DFT results

Within HSE12+SOC, Ca substituting for Ba (Ca_Ba) in BaCuAs (P2₁3) (1/16 substitution) is found to have a computed widest DOS gap near the Fermi level E_F of 1.527 eV and a computed HOMO-LUMO gap of 1.527 eV.